r2SCAN gives hexagonal ScHf2N in P63/mmc a formation energy from the elements of -1.04 eV atom⁻¹.
r²SCAN+rVV10 predicts that PdTe4 in P21/c has a formation energy from the elements of -0.12 eV atom⁻¹.
the learned potential PET-MAD, at its own relaxed structure and not DFT's gives trigonal AgScTeO5 in P3 a MLIP-relaxed volume of 13.32 Å3/atom, a MLIP formation energy (MLIP-relaxed structures) of -1.688 eV atom⁻¹ and an energy relative to competing phases from a machine-learning potential at its own optimized geometries of 104 meV atom⁻¹.
In experiments on GeSeS (β), the density is 3.6 g/cm³ (after shock compression). r²SCAN+rVV10 gives GeSeS in P21/c a calculated density of 3.61 g/cc, a decomposition energy (negative if stable) of 15 meV atom⁻¹ and a cohesive energy (E_coh) of 3.62 eV atom⁻¹.
r2SCAN predicts that hexagonal UTi in P6/mmm has a calculated density of 13.10 g/cc, a decomposition energy (negative if stable) of 20 meV atom⁻¹, a cohesive energy (E_coh) of 5.13 eV atom⁻¹ and a N(E_F) of 1.11 per eV per atom.
r²SCAN+rVV10 gives rhombohedral Ir2AgZn6Al in R-3m a magnetization M of 0.00 μB/atom.
r2SCAN gives YCoSi2 in P21/m a formation energy from the elements of -0.75 eV atom⁻¹.
r2SCAN predicts that orthorhombic ScZrN in Imma has a calculated density of 5.13 g/cc, a decomposition energy (negative if stable) of 84 meV atom⁻¹, a cohesive energy (E_coh) of 6.21 eV atom⁻¹ and a N(E_F) of 0.48 per eV per atom.
r2SCAN predicts that monoclinic Ti2ON2 in C2/c has a bulk modulus K of 244 GPa.
scattering in proportion to the density of states in r²SCAN predicts that trigonal CdZnSnSb2Te in P3m1 (temperature: 300) has a thermoelectric power of the undoped compound at 300 K, with relaxation time inversely proportional to the density of states of -98 μV K⁻¹.
r²SCAN+rVV10 predicts that orthorhombic YCu5S4 in Pna21 has a magnetization M of 0.00 μB/atom.
r2SCAN predicts that monoclinic V2ZnSi3 in C2 has a calculated bandgap of 0.00 eV.